Simulation summary

Pt3Fe2Mn5 (#123); PET-OMat-S (machine-learned potential) (remark: doubtful: it relaxed to a cell whose proportions differ from the given one's by over 8%); lowest zone-centre optic mode frequency (negative when imaginary) 53.91 cm^-1
SrLi2Se2 (#164); r2SCAN; Debye temperature (elastic) 317.4 K
Mo8Cr2Ta (#12); SevenNet-l3i5 (machine-learned potential); lowest zone-centre optic mode frequency (negative when imaginary) 94.11 cm^-1
RhCo3Ir2 (#25); LDA (remark: doubtful: it includes the strain energy of another functional's geometry); formation energy 0.10 eV per atom